First-principles data

Formula	Symmetry	System	Functional	Result
C1 N1 Nb1 Ta1	R3m, #160	-	hybrid DFT (HSE06)	density of states N(E) averaged over approximately EF ± 0.2 eV 0.219 states/eV per atom; avg. Fermi velocity vF 9.805 10⁵ m/s
Co5 Nb1 Ti4	P4/mmm, #123	-	r²SCAN+rVV10	density of states N(E) averaged over approximately EF ± 0.2 eV 0.576 states/eV per atom; spin polarization P close to the Fermi level 63.14 %; maximum spin magnetic moment on a single atom 1.551 μ_B
RhCu	Pm-3m	-	DFT (PBEsol)	density of states N(E) averaged over approximately EF ± 0.2 eV 1.415 states/eV per atom; avg. Fermi velocity vF 3.145 10⁵ m/s; spin polarization P close to the Fermi level -15.91 %; Voigt–Reuss–Hill shear modulus 50.76 GPa; polycrystalline Young's modulus (Hill) 141.4 GPa; C11 226.6 GPa
MoWAl	Fmm2	-	DFT (r2SCAN)	density of states N(E) averaged over approximately EF ± 0.2 eV 0.721 states/eV per atom
Au1 Ru1 Zn2	Fm-3m, #225	at the lattice parameters of RuCuZn2	DFT (PBEsol)	density of states N(E) averaged over approximately EF ± 0.2 eV 0.335 states/eV per atom; avg. Fermi velocity vF 6.049 10⁵ m/s; Drude plasma energy ħω_p averaged over directions 5.459 eV; direction-averaged ρλ 11.77 10⁻¹⁶ Ω m²
SrNiCuSi	P63mc	-	hybrid DFT (HSE06)	density of states N(E) averaged over approximately EF ± 0.2 eV 0.316 states/eV per atom
Al1 Ga2 Ti1	I-4m2, #119	at the lattice parameters of ZrGa2Al	DFT (r2SCAN)	density of states N(E) averaged over approximately EF ± 0.2 eV 0.372 states/eV per atom; avg. Fermi velocity vF 5.679 10⁵ m/s; Drude plasma energy ħω_p averaged over directions 4.464 eV; unscreened plasma energy in the basal plane 4.637 eV; bare c-axis plasma frequency ωp,c 4.096 eV; direction-averaged ρλ 15.43 10⁻¹⁶ Ω m²
Cu1 V1 Zn6	P4/mmm, #123	-	HISS	density of states N(E) averaged over approximately EF ± 0.2 eV 0.297 states/eV per atom
Al3 Cu1 Nb1 W1	R3m, #160	-	LAK	density of states N(E) averaged over approximately EF ± 0.2 eV 0.276 states/eV per atom
Ag1 Al1 Zn1	P-6m2, #187	at the lattice parameters of MgAgZn	DFT (PBEsol)	density of states N(E) averaged over approximately EF ± 0.2 eV 0.334 states/eV per atom; avg. Fermi velocity vF 9.299 10⁵ m/s
PdAu2InSb2	P-4m2	-	TPSS	density of states N(E) averaged over approximately EF ± 0.2 eV 0.475 states/eV per atom
C1 Mo2 Ta1	P63/mmc, #194	-	WC	density of states N(E) averaged over approximately EF ± 0.2 eV 0.756 states/eV per atom